Simulation summary

We ran r2SCAN on Ti at the Σ5 symmetric tilt grain boundary on the (310) plane with [001] tilt axis in fcc Al (one segregated atom for every 1.01 nm² of boundary) (remark: not checked against measurements; may depend on the cell's size) and found that its ΔE_seg,FS from substitutional bulk Al, minimum-energy site on either fracture surface, negative if bound is -0.03 eV.